1. Rb4H4TeSSe2 (space group Cm), on the lattice of Cs4H4TeSSe2: HSE12s calculated band-gap energy 3.34 eV